Simulation summary

FeRu2Co3Ga6 (C2/m) / GGA-PBEsol / volume 12 Å³/atom
ordered Mg0.4Zn0.6Se0.8Te0.2 (Imm2) / PET-MAD-S 1.6+D3(BJ) (machine-learned potential) / volume 25 Å³/atom